- rhombohedral CaHf2C2N6 (R-3m): HSE06 calculated least direct gap 3.82 eV, calculated band gap with spin-orbit coupling 3.75 eV
- tetragonal YOBr (P4/nmm): r²SCAN+U ΔSCF, scaled to measurement estimated energy of Ce³⁺'s lowest 4f-5d absorption 3.42 eV
- hexagonal V26RuN27 (P-6m2): r2SCAN density 6.50 g/cm³, energy above competing phases 20 meV/atom, cohesive energy 6.03 eV/atom, states at Fermi level 0.10 per eV per atom
- orthorhombic TiZnO3 (Fddd): r2SCAN electron self-trapping energy 0.29 eV, depth of the self-trapped electron's level 1.09 eV, depth of the level of an electron self-trapped on Ti 1.09 eV
- cubic PtNi3N (Pm-3m): PBEsol shear modulus 75 GPa, Young's modulus 205 GPa
- LiSc3Rh8Ga4 (Pm-3m): r2SCAN magnetic moment 0.0 μB/atom
- TiNi14Si (Amm2): r2SCAN calculated band gap 0.0 eV
- trigonal AlGaS3 (P321): r²SCAN+rVV10 density 3.12 g/cm³, energy above competing phases 32 meV/atom, cohesive energy 4.21 eV/atom
- monoclinic Nb12TiSe25 (Pm): r²SCAN+rVV10 (remark: the magnetic order is undecided) magnetic moment 0.2 μB/atom
- Mg2TiO4 (P4122), (001) surface: PBEsol surface energy 1.1 J/m2
- orthorhombic CdCu2SiSe2S2 (Pmn21): r²SCAN+rVV10 density 4.97 g/cm³, energy above competing phases 17 meV/atom, cohesive energy 3.79 eV/atom
- hexagonal AuTi2O (P63/mmc): r2SCAN formation energy -1.5 eV/atom
- orthorhombic NbCaNaKAs3 (Pnma): r2SCAN shear modulus 18 GPa, Young's modulus 47 GPa
- rhombohedral In3Mg20Nd6 (R-3m): r2SCAN bulk modulus 44 GPa
- delafossite NiAgO2(01-12) (R-3m), slab: large: the study of adsorption in BEEF-vdW (on RPBE's structures) spread of the adsorption energy of O over BEEF-vdW's ensemble 0.31 eV, spread of the adsorption energy of OOH over BEEF-vdW's ensemble 0.35 eV, spread of the adsorption energy of O less that of OOH over BEEF-vdW's ensemble 0.24 eV
- Bi3Se2S2 (C2/m), (111) surface: r²SCAN+rVV10 (remark: perhaps lowered by a distortion) surface energy 0.2 J/m2
- orthorhombic N8O16P8ClF47 (Amm2): r2SCAN electronic permittivity by r2SCAN 1.92
- trigonal Sn3Ca2SrTe6(12-34) (P-3m1): r²SCAN+rVV10 surface energy 0.5 J/m2
- orthorhombic GaLaSrO4(001) (Cmcm): r2SCAN surface energy 1.1 J/m2
- monoclinic Ga4ZnCo2Ge (P2): r²SCAN+rVV10 bulk modulus 118 GPa
- tetragonal Mn4N3(100) (I4/mmm): r2SCAN adsorption energy of O by r2SCAN -1.20 eV, adsorption energy of N by r2SCAN -1.17 eV, adsorption energy of N less that of O by r2SCAN 0.03 eV
- CsNi30Be16As2 (P4/mmm): r2SCAN density 7.13 g/cm³, energy above competing phases 28 meV/atom, cohesive energy 4.54 eV/atom, states at Fermi level 0.77 per eV per atom
- monoclinic Sn3Sc2Br12 (P21/m): r2SCAN formation energy -1.3 eV/atom
- rhombohedral Ru3Ta2La (R3m): r2SCAN volume 19 Å³/atom